First-principles data

formula & symmetry & system & method & remark & result \\
\hline
antipolar Pbca phase of HfO2 with 50% Zr substitution on the cation sublattice & - & fully relaxed, single Hf16Zr16O64 SQS & DFT (PBEsol) & - & shortest pseudocubic lattice parameter 5.006 Å; intermediate axis length of the pseudocubic unit cell 5.058 Å; longest pseudocubic lattice parameter 5.233 Å \\
monoclinic (P21/c) Hf0.5Zr0.5O2 with Ga on 6.25% of the cation sites and compensating vacancies on 1.56% of the O sites & - & clamped to the polar phase's (001) plane at +3% biaxial strain, in its own lowest orientation, one quasi-random Hf15Zr15Ga2O63 cell & DFT-LDA & not checked against measurements & mean static dielectric constant at fixed strain 18.6; ε_zz(0) at fixed strain, z along the film normal, long and twofold axes perpendicular to z 20.4; average high-frequency dielectric constant ε_∞ 5.05; lowest principal low-frequency permittivity at constant strain, electronic plus ionic 16.1; median principal value of the static relative permittivity tensor, constant strain 19.3; highest principal component of the static clamped-strain permittivity 20.6 \\
gaseous Si(NEt2)⁻ & - & triplet, anion of: (diethylamido)silicon & ωB97X-D3(BJ) & a ground state's spin is unsure; more diffuse functions might bind the anion more & Hirshfeld partial charge on silicon -0.58 e; Hirshfeld charge of the diethylamido group -0.42 e; Hirshfeld spin density on Si 1.66; Hirshfeld spin population of the diethylamido group 0.34 \\
bare RuAl(110) & - & surface Al atom (bonded to 6 Ru and 3 Al, and to 2 C and Ru of the adsorbate; 0.1 Å below the adsorbate-free surface's top heavy atom) beside intact adsorbed tricarbonyl(2,3-dimethylbutadiene)ruthenium, coverage 1.00 per nm² & r2SCAN+rVV10 & at best metastable, as a reacted form is lower & length of the shortest aluminum–ruthenium bond 2.47 Å; longest Al–Ru bond 2.66 Å; shortest Al–Al bond 2.89 Å; upper end of the Al–Al bond-length range 2.93 Å; distance from Al to the nearest C atom of the adsorbate 2.23 Å; longest surface–adsorbate Al–C bond 2.34 Å \\
hydroxylated monoclinic ZrO2(-111) surface with a bridging OH density of 4.5 nm⁻² & - & reaction O-H* + Hf(NEtMe)4 → O-Hf(NEtMe)3* + HNEtMe (first ligand exchange), 1.33 nm² surface cell & rev-vdW-DF2//r2SCAN+rVV10 & not checked against measurements & adsorption energy prior to reaction, negative for binding -1.72 eV; reaction energy with both reactants and products at infinite separation -2.03 eV; ΔE_rxn from the separated reactants to the separated products, at the most favourable site found -2.66 eV; reaction energy from separated reactants to adsorbed products, before desorption -2.40 eV; E_des of the gaseous product 0.38 eV \\
a-InGaZnO4 cooled at a rate of 270 × 10¹² K/s & - & O atom (bonded to 1 In, 1 Ga and 1 Zn; 2.85 Å from the defect) at interstitial H (charge -1; as H on metal; nearest metals Zn at 1.6 Å, Zn at 2.0 Å, In at 2.7 Å, Ga at 2.8 Å and Zn at 3.1 Å) & LAK on r2SCAN geometries & such values missed their lab check; a learned potential made the glass; usually not the lowest form at this charge; includes a lasting rearrangement of the glass; the sign means little, as η is near 1 & ¹⁷O QCC (C_Q) 3.89 MHz \\
GeSi3 & P-4m2, no. 115 & point defect Mo_{i}, atomically ordered alloy & HSE06 hybrid DFT & a lower state may be missing; less sure for a partly filled d or f shell; this method missed its lab check & trap level E_t − E_v (+/0) 0.31 eV; trap depth E_c − E_t (+/0) 0.62 eV \\
single Zn adatom on a free-standing pristine 1T-ZrS2 monolayer & - & saddle-point geometry for through-sheet diffusion & r2SCAN+rVV10 & the spin state depends on the k-mesh & Hirshfeld moment on Zn 0.05 μ_B; total spin moment of the cell 2 μ_B \\
clean Cu(111) & - & pentakis(dimethylamido)tantalum adsorbed, 0.88 nm² supercell & rev-vdW-DF2//r2SCAN+rVV10 & this method missed its lab check on desorption; crowded by its periodic images & E_ads of the molecule (negative = bound) -1.03 eV \\
monoclinic HfO2 & P21/c, no. 14 & point defect Mn_{Hf}, charge -1, spin 2, about C1 symmetry, nucleus: Mn with 6 O at 1.88 to 2.26 Å, part of the defect and with the most spin & DD-PBE0 on HSE06 geometries & transition-metal guests' couplings missed their lab check; the orbital term is left out, and may be large & isotropic ⁵⁵Mn HFC a_iso -132 MHz; ⁵⁵Mn anisotropic hyperfine coupling b (A∥ = a + 2b) 30.5 MHz \\
β-Si3N4(0001) with 6.0 NH2 and 6.0 NH per nm² & - & etch step (*N)2(*NH)SiH + H2O(g) → (*N)2SiH(OH)···*NH2 (H2O adding across the Si-N back bond (to *NH)), 1.50 nm² cell & r2SCAN+rVV10 & - & E_HOMO − E_vac of the slab before reaction -4.33 eV; E_LUMO (slab, before reaction, vs. vacuum) -0.53 eV; transition-state shift in the cell's outward dipole moment, referenced to the surface before the step -0.12 e Å \\
amorphous In-Ga-Zn oxide (In:Ga:Zn = 2:1:1) & - & O atom (bonded to 2 In, 1 Ga and 1 Zn at 1.89 to 2.35 Å), defect-free, quenched sample 6 & LAK on r2SCAN geometries & such values missed their lab check; a learned potential made the glass & ¹⁷O QCC (C_Q) -2.81 MHz \\
Sb substituting for S in free-standing monolayer 1T-HfS2 & - & - & HSE06 hybrid DFT & such sites, shapes and spins missed their lab check & net spin magnetic moment (q = +2) 1 μ_B; nearest-neighbor Sb–S distance in charge state +2 2.54 Å; Sb Bader charge, charge state +2 0.17 e; net spin magnetic moment (q = +1) 2 μ_B; nearest-neighbor Sb–Hf distance in charge state +1 3.16 Å; Sb Bader charge, charge state +1 -0.30 e \\
In on Sn's site in free-standing monolayer SnO & - & - & r2SCAN+rVV10 & such values missed their lab check & trap level E_t − E_v (+/0) 0.23 eV; trap depth E_c − E_t (+/0) 3.18 eV; (+1/0) transition level referenced to vacuum -5.62 eV; trap level E_t − E_v (0/-) 1.55 eV; trap depth E_c − E_t (0/-) 1.87 eV; (0/-1) transition level referenced to vacuum -4.30 eV \\
clean W(110) & - & reaction Mo(NtBu)2(NMe2)2 → Mo(NtBu)(NMe2)2* + NtBu* (Mo(NtBu)2(NMe2)2 = bis(tert-butylimido)bis(dimethylamido)molybdenum) at a full inhibitor layer of pyridine (bound by pyridine → C5H4N* + ½ H2; 4.7 per nm²), less one molecule per cell,, surface cell area 1.48 nm², p = 10 Pa & transition-state theory on optB88-vdW//r2SCAN+rVV10 & not checked against measurements; from a constrained structure, not a true saddle; the final products' energy is unknown; the inhibitors move aside, over an unknown barrier; with estimated vibrations & log10(r_net / s⁻¹) per site at 150 °C, competing reactions neglected -55.4; log10(r_net / s⁻¹) per site at 250 °C, competing reactions neglected -46.1; log10(r_net / s⁻¹) per site at 350 °C, competing reactions neglected -39.7 \\
vacancy on an O site in an Mo(110)/a-SiO2/Mo(110) stack enriched by 1.8 O atoms per square nanometre & - & within the amorphous SiO2 layer, d = 3.6 Å from the electrode's outermost plane, interface 1, 2 Si neighbours, 8.9×10¹³ cm^-2 & LAK & one site in one model; includes a wider rearrangement of the stack; only its sign was checked against measurements & ΔΦ_e, positive for increasing effective work function -0.07 eV \\